First-principles data

Crystal, Symmetry, Theory, Remark, Compression modulus [GPa]
Fe3GaZn2, P6/mmm, MACE-MPA-0 (machine-learned potential), not the ground state, 113
Y2RuCoZn, Imm2, PET-OMat-S (machine-learned potential), -, 90
Cd2HgZnSe4, Cm, DFT (PBEsol), -, 54
YNbSi, P4/nmm, HISS, -, 113
TiWMo2Si8, P4/mmm, PET-OMat-S (machine-learned potential), -, 184
V3SnC2, P63/mmc, PET-MAD-S 1.6 (machine-learned potential), -, 174
Y2CoPdC, P4/mmm, PET-OMat-S (machine-learned potential), -, 112
RbAlC2O6, R-3, DFT (PBEsol), -, 65